Calculated properties

compound; system; theory; remark; ¹⁷O QCC (C_Q) [MHz]
amorphous InGaZnO4; "O atom (bonded to 1 In and 3 Zn; 2.66 Å from the defect) at an O vacancy holding one H (charge +1; as H on metal; the missing O was bonded to 1 In and 3 Zn; nearest metals Zn at 1.9 Å, Zn at 2.0 Å, In at 2.0 Å, Zn at 2.8 Å and Zn at 3.3 Å)"; LAK on r²SCAN geometries; "such values missed their lab check; a learned potential made the glass; includes a lasting rearrangement of the glass"; 3.47